r2SCAN on r2SCAN+rVV10 geometries gives a Ge atom (in Cl3Ge; bonded to 3 Cl, and to 3 O of the surface) of reacted GeCl4 (split into Cl3Ge (on Hf and O) and Cl (on Hf)) on hydroxylated monoclinic HfO2(-111), with 2.3 terminal OH and 2.3 bridging OH per nm² (coverage 0.76 per nm²) (remark: other products may be lower) a Bader charge of Ge (ground state) of 2.16 e, a Bader charge of Ge (with the core hole, counting its charge) of 2.23 e and an adsorbate's gain of Bader electrons with the core hole (which overstates the charge transfer) of 0.43. r²SCAN predicts that Ge on Ga's site next to interstitial H in beta-Ga2O3 (C2/m) (charge 0, on the Ga site with 4 O at 1.84 to 1.87 Å, atom: Ge with 1 H at 1.57 Å and 4 O at 1.82 to 1.87 Å, part of the defect) has a Bader charge of Ge (ground state) of 2.31 e. r²SCAN gives Ge diffusing by the vacancy mechanism in purple plague (Fm-3m) (Al-site substitutional–vacancy pair, vacancy also on the Al site) a Bader charge of Ge (at the transition state) of 0.20 e, a magnetic moment of Ge (at the transition state) of 0 μB, a relaxation volume (at the transition state) of 2.7 Å³, a shortest Ge-Au distance (at the transition state) of 2.45 Å and a shortest Ge-Al distance (at the transition state) of 2.99 Å. r2SCAN on r2SCAN+rVV10 geometries gives a surface Ge atom (bonded to H and 2 Ge, and to F of the adsorbate; 0.1 Å above the adsorbate-free surface's top heavy atom; one of 2 alike) beside reacted XeF2 (split into Xe (with no bond to the surface) and 2 × F (on Ge)) on Ge(100)-(2×1), with one H on each dimer atom (coverage 0.78 per nm²) (remark: other products may be lower) a Bader charge of Ge (ground state) of 0.97 e, a Bader charge of Ge (with the core hole, counting its charge) of 0.83 e and a range of the initial-state Ge 3d5/2 shifts over the like atoms (highest less lowest) of 0.20 eV. r²SCAN gives Ge migration by the interstitial mechanism in RhSi (Pnma) (axes b < a < c) a Bader charge of Ge (in the lowest state) of 0.27 e, a magnetic moment of Ge (in the lowest state) of 0 μB, a relaxation volume (in the lowest state) of 17.9 Å³, a shortest Ge-Si distance (in the lowest state) of 2.39 Å and a shortest Ge-Rh distance (in the lowest state) of 2.40 Å. r²SCAN predicts that (111) cleavage with Ge replacing Si atoms at the fracture plane in cobalt disilicide (Fm-3m) (fluorite (C1) structure, 2.05 Ge atoms/nm², i.e. 1 per 4 primitive cells of the cleavage plane, no net charge in the cell, fracture between atomic planes separated by 1.53 Å, both surfaces terminated by Si, Ge located on the relaxed fracture surface) has a Bader charge of Ge of 0.18 e, a shortest Ge-Co distance of 2.352 Å and a height of Ge above the outermost host atom of 0.24 Å. r²SCAN predicts that diffusion of interstitial Ge in Ta4N3 (I4/mmm) (ordered-vacancy NaCl-type structure) has a Bader charge of Ge (in the lowest state) of -1.13 e, a magnetic moment of Ge (in the lowest state) of 0 μB, a relaxation volume (in the lowest state) of 15.5 Å³, a shortest Ge-Ta distance (in the lowest state) of 2.38 Å and a shortest Ge-N distance (in the lowest state) of 3.03 Å. r²SCAN predicts that Ge incorporated on the Nb sublattice in niobium diboride (P6/mmm) has a Bader charge of Ge of 0.76 e, a magnetic moment of Ge of 0 μB, a relaxation volume of 3.0 Å³, a shortest Ge-B distance of 2.44 Å and a shortest Ge-Nb distance of 3.11 Å. r²SCAN gives interstitially incorporated Ge in amorphous Ta2O5 (net charge +4, mean of per-cell minimum-energy sites) (remark: a learned potential made the glass) a Bader charge of Ge of 2.53 e and a net spin moment of 0.0 μB. r²SCAN gives an extra Ge atom in amorphous Hf41Si11N48 (relaxed from the largest voids, mean over sites) (remark: a learned potential made the glass) a Bader charge of Ge (at rest) of -0.44 e, a Bader volume of Ge (at rest) of 21.9 Å³, a magnetic moment of Ge (at rest) of 0 μB and a distance from Ge to its nearest atom (at rest) of 2.09 Å. r²SCAN gives diffusion of interstitial Ge in niobium nitride (P-6m2) a Bader charge of Ge (at the transition state) of -0.05 e, a magnetic moment of Ge (at the transition state) of 0 μB, a relaxation volume (at the transition state) of 21.3 Å³, a shortest Ge-N distance (at the transition state) of 1.74 Å and a shortest Ge-Nb distance (at the transition state) of 2.24 Å.